DFT results

DFT-PBEsol predicts that hexagonal TiAgAl$_{2}$ (P$\bar{6}$m2) has a DOS within ~0.2 eV of E$_{F}$ of 0.461 states/eV per atom, an average band velocity magnitude at E$_{F}$ of 3.931 10⁵ m/s, a Hill shear modulus of 64.68 GPa, a Hill-averaged Young's modulus of 163.4 GPa, a second-order elastic constant C$_{11}$ of 186.4 GPa and a second-order elastic constant C$_{12}$ of 74.68 GPa.
DFT-r2SCAN gives rhombohedral LaLuSbTe (R3m) a room-temperature resistivity of 22.4 uOhm cm.
DFT-r2SCAN gives triclinic Bi$_{5}$SbWO$_{12}$ (P1) a volume of 15.5 Å³/atom.
HLE17 predicts that monoclinic CsAuSe$_{3}$ (C2/c) ([001], [010] shear strain component = +2.4%) has a calculated energy gap of 1.17 eV.
revTPSS gives Mg2SeTe (I-42d) (at 4.5 GPa) a calculated E$_{g}$^dir of 2.861 eV.
HSE12 gives MgPb2Sn2Te5 (Imm2) a calculated E$_{g}$^dir of 1.002 eV.
DFT-r2SCAN gives α-silver gallate (R$\bar{3}$m) (uniaxial strain ε = -1.5% along [1$\bar{1}$00]) an energy difference ΔE with respect to the unstrained lattice of 1.991 meV per atom and a uniaxial stress (tension positive) of -3.361 GPa.
DFT-HSE06 gives trigonal GeHgS$_{2}$ (P$\bar{3}$m1) a calculated energy gap of 0.00 eV.
DFT-PBEsol gives trigonal NbTi$_{3}$CN$_{3}$ (P3m1) a lowest optical-branch frequency at the BZ center (negative for an imaginary mode) of 92.76 cm^-1.
DFT-PBEsol gives tetragonal AgSc$_{4}$Zr (P4/mmm) a product of resistivity and electron mean free path in the ab plane of 12.31 10⁻¹⁶ Ω m², a ρ$_{0λ}$ along c of 20.49 10⁻¹⁶ Ω m², a ν (Hill average) of 0.295, a polycrystalline longitudinal elastic wave velocity v$_{l}$ of 4.823 km/s, a v$_{t}$ (polycrystal) of 2.599 km/s and a Debye temperature Θ$_{D}$ from the average sound velocity of 308.2 K.
BLYP predicts that cubic MgPdCuGa (F$\bar{4}$3m) has a volume of 15.7 Å³/atom.
vdW-DF-cx gives trigonal TiMoSSe$_{3}$ (P3m1) (+1.6% biaxial (0001) strain at constant perpendicular cell length) a DOS within ~0.2 eV of E$_{F}$ of 0.381 states/eV per atom.
DFT-r2SCAN gives tetragonal Al$_{4}$NPAs$_{2}$ (P$\bar{4}$2m) (+2% biaxial (001) strain at constant perpendicular cell length) a lowest optical-branch frequency at the BZ center (negative for an imaginary mode) of 123.7 cm^-1.
vdW-DF2 gives CdZn4Se5 (R3m) (-2.25% biaxial strain in the (0001) plane) a volume of 26.4 Å³/atom.
r2SCAN+D3(BJ) gives tetragonal AuAlS$_{2}$ (I$\bar{4}$2d) a reciprocal of the direction-averaged inverse hole effective mass of 0.771 m₀.
r2SCAN+SOC predicts that monoclinic Cu$_{2}$In (C2/c) ((010) in-plane biaxial strain of +1.2%) has a DOS within ~0.2 eV of E$_{F}$ of 0.270 states/eV per atom, an energy difference ΔE with respect to the unstrained lattice of 2.145 meV per atom and a half-trace of the in-plane stress tensor (compression negative) of 1.754 GPa.
LDA (VWN) predicts that tetragonal NbCo$_{2}$Cu (P4/mmm) (at the lattice parameters of NbRh$_{2}$Cu) has a net magnetization of 0.00 μB per atom.
DFT-PBEsol predicts that Sr4Zn2SbAsBi2 (Cm) has an enthalpy of formation of -0.79 eV per atom.
DFT-r2SCAN predicts that tetragonal calcium tetrafluoroberyllate (CaBeF$_{4}$) (I4$_{1}$/a) has an enthalpy of formation of -3.89 eV per atom.
DFT-PBEsol gives CaC2N2SeS (P-1) (remark: doubtful: it relaxed to a cell whose proportions differ from the given one's by over 8%) a polycrystalline longitudinal elastic wave velocity v$_{l}$ of 4.316 km/s, a v$_{t}$ (polycrystal) of 2.436 km/s and a Debye temperature Θ$_{D}$ from the average sound velocity of 310.5 K.
r2SCAN+D3(BJ) predicts that trigonal HfSeS (P3m1) (3/3 SL) has an average lattice thermal conductivity at 300 K of 8.695 W/m·K, a lattice thermal conductivity κ$_{⊥}$ (normal to c) at 300 K of 12.59 W/m·K, a c-axis lattice thermal conductivity at 300 K of 0.913 W/m·K and an orientation-averaged phonon thermal conductivity at 300 K for isotopically pure material of 8.788 W/m·K.
DFT-HSE06 predicts that tetragonal In$_{2}$Ga$_{3}$As$_{4}$Bi (I$\bar{4}$m2) has a DOS within ~0.2 eV of E$_{F}$ of 0.051 states/eV per atom.
DFT (LDA) gives LiMgIrSn (F-43m) an enthalpy of formation of -0.48 eV per atom.
PET-OMat-S (machine-learned potential) gives monoclinic Cu$_{2}$Ag$_{5}$ (C2/m) (at the lattice parameters of Pt$_{2}$Ag$_{5}$) a lowest optical-branch frequency at the BZ center (negative for an imaginary mode) of 53.58 cm^-1.
DD-r2SCANH predicts that InBrI2 (P-1) has a calculated energy gap of 4.27 eV.
DFT (LDA) predicts that cubic ordered VW$_{0.5}$Mo$_{0.5}$ (Fm$\bar{3}$m) (external pressure of 6 GPa) has a lowest optical-branch frequency at the BZ center (negative for an imaginary mode) of 206.1 cm^-1.
DFT (LDA) gives 10H-zinc monosulfide ((0001) in-plane biaxial strain of -1.6%) an energy difference ΔE with respect to the unstrained lattice of 5.263 meV per atom and a half-trace of the in-plane stress tensor (compression negative) of -2.866 GPa.
DFT (LDA) predicts that rhombohedral LaRhH$_{6}$ (R$\bar{3}$m) has a second-order elastic constant C$_{13}$ of 43.72 GPa, a second-order elastic constant C$_{33}$ of 114.1 GPa, a second-order elastic constant C$_{44}$ of 47.51 GPa, a ν (Hill average) of 0.230, a polycrystalline longitudinal elastic wave velocity v$_{l}$ of 4.908 km/s and a v$_{t}$ (polycrystal) of 2.906 km/s.
r2SCAN+D3(BJ) predicts that tetragonal TaPO$_{5}$ (P4/nmm) (at the lattice parameters of TaSbO$_{5}$) has a calculated E$_{g}$^dir of 3.671 eV.
r2SCAN+D3(BJ)-ATM predicts that cubic Cs$_{2}$LiTlCl$_{6}$ (Fm$\bar{3}$m) ((001) in-plane biaxial strain of +1.5%) has a lowest optical-branch frequency at the BZ center (negative for an imaginary mode) of 43.69 cm^-1, a ⟨ε$_{∞}$⟩ of 3.192 and a directionally averaged long-wavelength refractive index of 1.787.
DFT-HSE06 gives rhombohedral CaZnGa$_{2}$ (R$\bar{3}$m) a calculated energy gap of 0.00 eV.
WC predicts that AlPdAu6 (I4/mmm) has a calculated energy gap of 0.00 eV.